Calculated properties

| Crystal | Symmetry | Case | Method | Remark | Result |
|---|---|---|---|---|---|
| Co5GeSi4 | P4/m | (110) surface, 9.1 Å film | DFT-PBEsol | - | density of states within about 0.2 eV of the Fermi energy 0.579 states/eV per atom |
| CrCo$_{5}$ | Amm2, #38 | (010) facet, slab thickness = 7.4 Å | DFT-PBEsol | doubtful: the cells may be in different spin or electronic states, so their differences needn't come from the stated change | density of states within about 0.2 eV of the Fermi energy 1.299 states/eV per atom; spin polarization near E$_{F}$ -41.88 %; largest local magnetic moment (spin contribution) 2.789 μB |
| aluminum diboride (AlB$_{2}$) | - | film with its surfaces parallel to the (11-20) planes, roughly 8 angstroms thick | DFT-PBEsol | - | density of states within about 0.2 eV of the Fermi energy 0.192 states/eV per atom |
| CoGe2 | - | (100) film, about 7 Å thick, with Pt for the outermost Co | hybrid DFT (HSE06) | - | density of states within about 0.2 eV of the Fermi energy 0.369 states/eV per atom |